First-principles data

Task: estimate the hybrid DFT (HSE06) result for H₂KN₂ [C2/m].
Answer: theoretical least direct gap 3.12 eV

Q: What does DFT (r2SCAN) give for O₄SY₂Zr [R3̄m]?
A: The density is 5.30 g/cm³, the energy above competing phases is 51 meV/atom and the cohesive energy is 7.08 eV/atom.